Computed values

wurtzite GaN (P63mc), Ta on Ga's site, charge +2 by r2SCAN (remark: such values missed their lab check, which had only other elements) -> initial-state Ga 2p BE shift vs. the perfect crystal (avg. of 3 atoms, 3.2 Å from defect center) 0.94 eV, initial-state Ga 2p BE shift vs. the perfect crystal (avg. of 9 atoms, 3.3 Å from defect center) 0.95 eV